Computed values

Mg3SnS4 [P4/mmm] | GGA-PBEsol (remark: without LO-TO splitting) | ω_max(Γ) 306 1/cm